DFT results

| Compound | Space group | System | Functional | Remark | Result | experiment |
|---|---|---|---|---|---|---|
| WPtCu | #107 | - | r²SCAN | doubtful | Drude plasma energy (along c) 4.103 eV | - |
| AuZn | #141 | - | PET-OMAD-S (machine-learned potential) | - | energy of formation -0.2 eV per atom | AuZn (Pm-3m): formation enthalpy = -46.1 kJ/mol (298 K) |
| Na2CdSbH | P4/mmm | - | rev-vdW-DF2 | - | volume 20 Å³ per atom | - |
| RbICl | #8 | - | HSE06 | - | computed smallest direct gap 3.047 eV | - |
| ZrNb5 | #65 | at 7.5 GPa | HISS | - | density of states within about 0.2 eV of the Fermi level 1.010 states/eV per atom | - |
| GeIn2Te4 | #166 | - | LDA | - | volume 29 Å³ per atom | - |
| CdHgTe2 | #115 | - | PBEsol | doubtful | lattice thermal conductivity along the c axis at 300 K 1.891 W/(m K) | - |
| ZrN | #160 | - | r2SCAN-L | - | computed band gap 0.0 eV | ZrN (NaCl type, Fm-3m): band gap = 0 eV (a metal, no gap) |